Calculated properties

## Mn2ThSi2 (I4/mmm, no. 139)
r²SCAN results
net spin moment: 0.00 μ_B/atom

## Ta2N3 (R-3c, no. 167)
r²SCAN results
net spin moment: 0.00 μ_B/atom

## BaNaP (P-62m, no. 189)
r2SCAN+rVV10 results
net spin moment: 0.00 μ_B/atom

## PtBaHI (R3m, no. 160)
HSE results
net spin moment: 0.00 μ_B/atom

## ThCoGe3 (I4mm)
GGA-PBEsol results
net spin moment: 0.00 μ_B/atom

## GaLiCs2F6 (Fm-3m, no. 225)
r²SCAN results
net spin moment: 0.00 μ_B/atom

## SrN6 (R-3m, no. 166)
r²SCAN results
net spin moment: 0.00 μ_B/atom

## PbNaP (R3m, no. 160)
r²SCAN results
net spin moment: 0.00 μ_B/atom

## Ti2NbB4 (Pmm2)
GGA-PBEsol results
net spin moment: 0.00 μ_B/atom

## Y2Ti2O7 (P21)
r²SCAN results
net spin moment: 0.00 μ_B/atom

## SnTi3H2 (P42/mmc, no. 131)
r²SCAN results
remark: the magnetic order is undecided
net spin moment: 0.22 μ_B/atom

## CdI3 (Pmmn, no. 59)
r2SCAN+D4 results
net spin moment: 0.00 μ_B/atom